## hexagonal aluminium nitride (No. 186), B4 structure, fully relaxed (pure) shear in the (0001)[2-1-10] system
DFT (r2SCAN) results
remark: this method missed its lab check
ideal shear strength (first peak of the true stress): 20.5 GPa
ratio of the ideal strength to the shear modulus: 0.165

## hexagonal zirconium boride (No. 191), AlB<sub>2</sub> prototype, fully relaxed shear in the (10-10)[0001] slip system
DFT (PBEsol) results
remark: the same calculation in r2SCAN missed its lab check; the crystal gives way abruptly
ideal shear strength (first peak of the true stress): 53.0 GPa

## ZnO (P63mc), wurtzite structure, in shear on (10-11) along [-12-10], other stresses relaxed
HSE06 on r²SCAN geometries results
remark: the same calculation in r2SCAN missed its lab check
ideal shear strength (estimated at r2SCAN's peak strain): 9.09 GPa

## indium monophosphide (No. 216), periodically ordered alloy containing 1 S_P per 8 P lattice sites, neutral In<sub>8</sub>P<sub>7</sub>S supercell, space group F-43m, (111)[11-2] shear, all other stress components relaxed
RPBE results
remark: not checked against measurements; another distortion may set in much earlier; earlier instabilities weren't tested
ideal shear strength (first peak of the true stress): 3.09 GPa
engineering shear strain at the peak stress: 42 %
change in the ideal shear strength from the pure host's: -30.0 %